Calculated properties

| formula | space group | case | functional | remark | result |
|---|---|---|---|---|---|
| Hf3ZrO8 | P-42m | uniaxial [001] strain of +2% | DFT (PBE) | - | calculated VBM–CBM gap 4.52 eV |
| BaCaV2O6 | P-6m2 | - | DFT (PBE) | - | ΔE_f -2.54 eV atom⁻¹ |
| Ga3Al2InN3P3 | P31m | -1.5% biaxial strain in the (11-20) plane | DFT-LDA | - | calculated VBM–CBM gap 0.00 eV |
| RbLiNb2O6 | R3 | - | WC | doubtful | electron effective mass m* 3.32 m_0 |